non-crystalline SiO$_2$ with 4.1 surface OH groups per square nanometer, reaction Mo(CO)6 → Mo(CO)5* + CO at a full inhibitor layer of octylphosphonic acid (bound by OctPO3H2 + OH* → PC8H18O3* + H2O; 4.1 per nm²), less one molecule per cell,, 1.45 nm² slab cell, gas phase at 10 Pa
functional: transition-state theory on r2SCAN+rVV10
remark: not checked against measurements; an unconfirmed saddle; one patch of a glass that a learned potential made; the reference layer relaxed to a lower form; the separated products may be too high; the slab has a lower form; with estimated vibrations
log10 of the net rate per site in s⁻¹, ignoring competing reactions (150 °C): -18.6
log10 of the net rate per site in s⁻¹, ignoring competing reactions (250 °C): -15.1
log10 of the net rate per site in s⁻¹, ignoring competing reactions (350 °C): -12.8

bare (111) face of copper, reaction HfCl4 → HfCl3* + Cl* at a full inhibitor layer of 1-hexene (bound by BuCHCH2 → C6H11* + ½ H2; 2.7 per nm²), 1.48 nm² slab cell, gas phase at 10 Pa
functional: transition-state theory on rev-vdW-DF2//r2SCAN+rVV10
remark: not checked against measurements; the inhibitors move aside, over an unknown barrier; the product can fall back, so it assumes a further step that takes 1 s; the top may be a constrained point on the way into the layer; with estimated vibrations
log10 of the net rate per site in s⁻¹, ignoring competing reactions (150 °C): -5.7
log10 of the net rate per site in s⁻¹, ignoring competing reactions (250 °C): -6.9
log10 of the net rate per site in s⁻¹, ignoring competing reactions (350 °C): -7.7

clean TiN(100) surface, reaction Ru(EtCp)2 → C14H17Ru* + H* (by C-H scission, on the surface's metal atoms; Ru(EtCp)2 = bis(ethylcyclopentadienyl)ruthenium) at a full inhibitor layer of (dimethylamino)dimethyl(octyl)silane (bound by SiMe2(nOct)(NMe2) → SiC12H28N* + ½ H2; 1.1 per nm²), 1.78 nm² slab cell, gas phase at 10 Pa
functional: transition-state theory on optB88-vdW//r2SCAN+rVV10
remark: not checked against measurements; assumes that the H is carried off; its electronic state is in doubt; with estimated vibrations
log10 of the net rate per site in s⁻¹, ignoring competing reactions (150 °C): -11.4
log10 of the net rate per site in s⁻¹, ignoring competing reactions (250 °C): -9.4
log10 of the net rate per site in s⁻¹, ignoring competing reactions (350 °C): -8.1

bare (110) face of molybdenum, reaction MoO2Cl2 → MoO2Cl2* (between the inhibitors) at a full inhibitor layer of 1-octanethiol (bound by OctSH → C8H17S* + ½ H2; 5.9 per nm²), less one molecule per cell,, 1.54 nm² slab cell, gas phase at 10 Pa
functional: transition-state theory on optB88-vdW//r2SCAN+rVV10
remark: not checked against measurements; from a constrained structure, not a true saddle; the reference layer relaxed to a lower form; the top may be a constrained point on the way into the layer; with estimated vibrations
log10 of the net rate per site in s⁻¹, ignoring competing reactions (250 °C): 1.5
log10 of the net rate per site in s⁻¹, ignoring competing reactions (400 °C): 1.1
log10 of the net rate per site in s⁻¹, ignoring competing reactions (550 °C): 0.8

aminated m-HfO$_2$(001) slab carrying bridge-bonded NH$_2$ (3.8 nm⁻²) and bridge-bonded OH (3.8 nm⁻²), reaction N-H* + HfCl4 → N-HfCl3* + HCl at a full inhibitor layer of butanethiol (bound by BuSH + NH2* → C4H9S* + NH3; 3.8 per nm²), less one molecule per cell,, 1.06 nm² slab cell, gas phase at 10 Pa
functional: transition-state theory on r2SCAN+rVV10
remark: not checked against measurements; an unconfirmed saddle; the slab has a lower form; with estimated vibrations
log10 of the net rate per site in s⁻¹, ignoring competing reactions (150 °C): -13.5
log10 of the net rate per site in s⁻¹, ignoring competing reactions (250 °C): -8.4
log10 of the net rate per site in s⁻¹, ignoring competing reactions (350 °C): -5.0

bare W(110), reaction [C4H9S]* + ZrCp(NMe2)3 → NMe2* + [C4H9S]Zr(C5H5)(NMe2)2 (ZrCp(NMe2)3 = (cyclopentadienyl)tris(dimethylamido)zirconium) at a full inhibitor layer of butanethiol (bound by BuSH → C4H9S* + ½ H2; 6.1 per nm²), less one molecule per cell,, 1.48 nm² cell, gas at 10 Pa
functional: transition-state theory on optB88-vdW//r2SCAN+rVV10
remark: not checked against measurements; from a constrained structure, not a true saddle; the final products' energy is unknown; the reference layer relaxed to a lower form; with estimated vibrations
log10 of the net rate per site in s⁻¹, ignoring competing reactions (150 °C): -77.1
log10 of the net rate per site in s⁻¹, ignoring competing reactions (250 °C): -63.8
log10 of the net rate per site in s⁻¹, ignoring competing reactions (350 °C): -54.7

non-crystalline Al$_2$O$_3$ with 7.2 surface OH groups per square nanometer, reaction O-H* + MoF6 → O-MoF5* + HF at a full inhibitor layer of acetic acid (bound by AcOH + OH* → C2H3O2* + H2O; 5.4 per nm²), 1.11 nm² slab cell, gas phase at 10 Pa
functional: transition-state theory on rev-vdW-DF2//r2SCAN+rVV10
remark: not checked against measurements; from a constrained structure, not a true saddle; its electronic state is in doubt; one patch of a glass that a learned potential made; the constraint may raise the top; the inhibitors move aside, over an unknown barrier; the reference layer relaxed to a lower form; the slab has a lower form; the true top may be higher; with estimated vibrations
log10 of the net rate per site in s⁻¹, ignoring competing reactions (250 °C): -26.3
log10 of the net rate per site in s⁻¹, ignoring competing reactions (400 °C): -20.6
log10 of the net rate per site in s⁻¹, ignoring competing reactions (550 °C): -17.0

bare (0001) face of ruthenium, reaction [C8H20NSi]* + Ru(EtCp)2 → EtCp* + [C8H20NSi]Ru(EtCp)* (Ru(EtCp)2 = bis(ethylcyclopentadienyl)ruthenium) at a full inhibitor layer of (tert-butyl)(dimethylamino)dimethylsilane (bound by SiMe2(tBu)(NMe2) → SiC8H20N* + ½ H2; 1.9 per nm²), 1.57 nm² slab cell, gas phase at 10 Pa
functional: transition-state theory on rev-vdW-DF2//r2SCAN+rVV10
remark: not checked against measurements; from a constrained structure, not a true saddle; the final products' energy is unknown; with estimated vibrations
log10 of the net rate per site in s⁻¹, ignoring competing reactions (150 °C): -62.7
log10 of the net rate per site in s⁻¹, ignoring competing reactions (250 °C): -51.0
log10 of the net rate per site in s⁻¹, ignoring competing reactions (350 °C): -43.0